Simulation summary

Ba3SiS2O3 [No. 160] by DFT (r2SCAN) (remark: doubtful: the cell and its end members may not have kept one structure) → energy of mixing ΔE_mix (reference states: Ba3SiO5 and Ba3SiS5, both in space group P-43m) 2.529 meV/atom